First-principles data

r2SCAN meta-GGA run on cubic double perovskite Ba2BiTaO6 finished: energy difference ΔE with respect to the Pmm2 phase = -117.5 meV atom⁻¹